Ru (Fm-3m, No. 225), [210] tensile deformation with full transverse and shear relaxation by r2SCAN (remark: past the first instability in r2SCAN) -> transverse strain ε_[001] under an applied tensile strain of 20% -8.4 %
zirconium at the coincidence interface of rhodium (111) with silicon-terminated 3C-SiC(111), solute occupying an Rh site 1.0 Å from the interface plane, one per 0.75 nm², surface cells matched 4:3, rotated by 30°, SiC strained 0.7% and 0.7% by r2SCAN (remark: not checked against measurements; an idealized interface, with no sites tried inside the SiC) -> energy change on moving the solute from a substitutional site in bulk Rh to the segregation site -0.31 eV
Mo3Si (Pm-3n), Cr3Si-type structure, in shear on (011) along [100], other stresses relaxed by r2SCAN (remark: not checked against measurements; approximate; only a few wavevectors were tested) -> Cauchy stress at the first lattice instability (soft-phonon type) 23.8 GPa, critical engineering shear strain γc for the first lattice instability 27.0 %
Ta2N (P-31m, No. 162), Pt diffusion via vacancies, substitutional on the Ta site, paired with V_Ta by PBEsol on r2SCAN geometries (remark: not checked against measurements; activation energies built on it missed their lab check) -> activation energy for migration in the [001] direction 3.56 eV, upper-bound activation energy for migration in three dimensions 3.89 eV, highest saddle-point energy for solute jumps, relative to the most stable solute–vacancy pair 1.80 eV